DFT results

At the HSEsol level, TcV8Zr3Ca4O32 [#42] shows a V/N of 12.2 Å3/atom.
At the DFT-r2SCAN level, the (010) surface plane of intermetallic Y3Pd2In3 [#63] shows a surface energy of 0.89 J m-2.